Crystal, Space group, Case, Theory, Remark, Electron effective mass [m_e], measured
rhombohedral AgAu3O2, "R-3m, no. 166", (0001) in-plane biaxial strain of +1.5%, PBEsol, doubtful, 0.82, -
KCNTe, Pbcm, -, PBEsol, -, 0.79, -
monoclinic InAuS3, "Cc, no. 9", (001) in-plane biaxial strain of -1.5%, PBEsol, -, 0.68, -
calcite CaCO3, -, -, PBEsol, -, 1.77, -
orthorhombic SiO2, "Cmcm, no. 63", (100) in-plane biaxial strain of -0.5%, r²SCAN, -, 0.63, "SiO2 (amorphous): electron mass = 0.5 m_e (film, tunnelling effective mass, thermally grown thin oxide, Fowler-Nordheim tunnelling)"
orthorhombic Mg5ZnS6, "Cmmm, no. 65", -, PBE, doubtful, 0.40, -
21R-SiC, -, "+1.5% uniaxial deformation along [0001], cell otherwise fixed", PBE, -, 0.52, unstrained SiC (phase not stated): electron mass = 0.6 m_e (mean value)
monoclinic MgZnBr4, "P2/m, no. 10", -, PBEsol+D3, -, 0.33, -
monoclinic H4MnO2Br2, "C2/m, no. 12", "+3% uniaxial deformation along [010], cell otherwise fixed", r2SCAN+rVV10, not the ground state; doubtful, 1.90, -
scheelite-type ZrSiO4, -, -, r²SCAN, -, 3.80, -
HfSnO4, P-4m2, -, revPBE, -, 0.29, -
tetragonal Sn2HfTiO6, "I4mm, no. 107", -, RPBE, doubtful, 1.04, -